Calculated properties

- CdTe (space group F-43m), in compression along [110], other stresses relaxed: r2SCAN (remark: not checked against measurements; in r2SCAN an instability sets in before the peak) ideal compressive strength (first maximum of the true stress) 14.2 GPa, engineering compression strain ε_peak corresponding to the peak stress 22 %, ratio of theoretical strength to Young's modulus (σ_th/E) 0.355